DFT results

When the Ga_i–Mg_Ga pair in monoclinic Ga2O3 (charge +1, spin 1/2, on the Ga site with 6 O at a mean 2.00 Å, about C1 symmetry, nucleus: Mg with 6 O at 2.01 to 2.17 Å, part of the defect, 3.22 Å from the atom with the most spin) is calculated with r2SCAN on HSE06 geometries (remark: this charge is never the stable one; the sign means little, as η is near 1), the CQ(²⁵Mg) is -2.90 MHz. When the reaction Si-Si + H2S → Si-SH + H-Si of one molecule with one Si-Si bond in a-SiC:H (42 at.% H, Si40C44H60) (one typical site, d(Si–Si) = 2.39 Å, attacked Si coordination 1 H + 2 C + 1 Si, leaving Si coordination 2 C + 2 Si, angles to the bond at the leaving atom 95°, 115°, 130°) is calculated with r2SCAN on r2SCAN+rVV10 geometries (remark: barely checked against measurements; the glass is a bond-switching model; other bonds change too; probably about 0.2 eV too low, to judge by coupled cluster on molecules), the ΔE‡ (relative to the separated gas molecule and glass) is 3.31 eV and the ETS − E(lowest state of the molecule beside the bond) is 2.61 eV. When the H_i–Nb_Zr pair in monoclinic ZrO2 in P2_1/c (charge +1, spin 1/2, about C1 symmetry, nucleus: Zr with 7 O at 2.05 to 2.26 Å, 3.54 Å from the atom with the most spin) is calculated with PBEsol on HSE06 geometries (remark: hardly checked against measurements for such a metal; the isotropic part lacks core polarization), the axial hyperfine parameter b of ⁹¹Zr (defined by A∥ = a + 2b) is -0.39 MHz. We ran DD-PBE0 on N on O's site in amorphous Ga-Zn oxide (Ga:Zn = 1:2) (at an O site originally bonded to Ga at 1.89 Å, Ga at 1.95 Å, Zn at 2.09 Å, Zn at 2.15 Å) (remark: a learned potential made the glass; not checked against measurements, and a related check on crystals missed; a single hole may be bound too weakly; one site in one model; may include the glass's own relaxation) and found that its effective correlation energy U is -0.53 eV. When the polar Pca2₁ phase of HfO2 with 6.25 cat.% Gd and compensating vacancies on 1.56% of O sites (film orientation (111), biaxial strain -1%, one Hf30Gd2O63 SQS, switching path: uniform, via Pbcm, oxygen through the cation planes) is calculated with PBEsol (remark: not checked against measurements), the energy barrier for polarization reversal is 155.1 meV per formula unit, the total energy change on polarization reversal with the dopant configuration frozen is 6.3 meV per formula unit and the switched charge density along c divided by two (Ps) is 66.2 μC/cm². When amorphous In2O3 (in cells of 150 atoms) is calculated with HSE06 (remark: a learned potential made the glass), the In character of the highest occupied state is 6 % and the O character of the highest occupied state is 94 %. We ran r2SCAN+rVV10 on a C atom (in CH3; bonded to 3 H, and to Si of the surface) of reacted AlMeCl2 (split into AlCl2 (on Co) and CH3 (on Si)) on clean CoSi2(111) with the surface stacking sequence Si/Co/Si (surface coverage 0.91 nm⁻²) (remark: other products may be lower) and found that its internuclear distance of the carbon-hydrogen bond is 1.09 Å, its d(C–Si_surf) is 1.89 Å and its vertical position with respect to the top non-H surface atom prior to adsorption is 1.9 Å. We ran PBEsol ΔSCF on r2SCAN+rVV10 geometries on a C atom (bonded to 3 H and N; one of 4 alike) of intact adsorbed W(NtBu)2(NMe2)2 on bare β-Si3N4(0001) (coverage 0.67 per nm²) (remark: not checked against measurements; the surface is metastable, as it has a lower form; partly dissociated, with a bond stretched by over 18%) and found that its shift in C 1s binding energy relative to C bonded to 3 H and N in gaseous BTBMW is 0.15 eV. When the Ta_Hf–F_O pair in HfZrO4 in Pc (polar orthorhombic phase, Hf and Zr in alternate (001) planes, charge -1, spin 1/2, on the O site with 2 Hf and 2 Zr at a mean 2.19 Å, about C1 symmetry, nucleus: Zr with 7 O at 2.04 to 2.31 Å, 3.17 Å from the atom with the most spin) is calculated with PBEsol on HSE06 geometries (remark: hardly checked against measurements for such a metal; this charge is never the stable one; the isotropic part lacks core polarization), the axial hyperfine parameter b of ⁹¹Zr (defined by A∥ = a + 2b) is -5.65 MHz. When the N_B–Be_B pair in h-BN (at the measured lattice, charge -1, atom: N with 2 B at 1.40 Å and 1 Be at 1.54 Å, 1.5 Å from the defect) is calculated with PBEsol ΔSCF on r2SCAN geometries (remark: such values missed their lab check), the EB(N 1s) − EB(N 1s, perfect crystal) is -2.37 eV. We ran r2SCAN with a full core hole on an O atom (of a hydroxyl; neighbours Zn at 2.05 Å (which has 4 O), Zn at 2.23 Å (4 O), In at 2.29 Å (6 O), Zn at 2.44 Å (5 O); H at 0.972 Å; 0.97 Å from the defect) at interstitial H (charge +1; as a hydroxyl; nearest metals Zn at 2.4 Å, Zn at 2.6 Å, Zn at 2.6 Å, In at 2.7 Å and Zn at 2.8 Å) in amorphous oxide of In and Zn in the atomic ratio 1:2 (convolved with a 1 eV broadening function, energies calibrated on the observed peak of ZnO) (remark: such values missed their lab check; a learned potential made the glass) and found that its O K-edge absorption onset at a cross section of 0.25 Mb is 533.52 eV, its spectral centroid Ec of the oxygen K-edge absorption in the range 528 to 548 eV is 539.12 eV, its location of the 1st of 2 maxima in the O K-edge absorption cross-section is 537.1 eV and its O K-edge absorption peak energy (2nd of 2 peaks) is 543.6 eV. We ran r2SCAN+rVV10 on a Mg atom (bonded to 2 C, and to 2 Ru and 2 Al of the surface) of intact adsorbed MgCp2 on clean RuAl(110) (surface coverage 1.00 nm⁻²) (remark: partly dissociated, with a bond stretched by over 18%; at best metastable, as a reacted form is lower) and found that its internuclear distance of the magnesium-carbon bond is 2.40 Å, its minimum Mg–Ru bond distance to the substrate is 2.69 Å, its Mg-Ru bond length to surface (max) is 2.70 Å, its d(Mg–Al_surf) is 3.01 Å and its vertical position with respect to the top non-H surface atom prior to adsorption is 2.2 Å.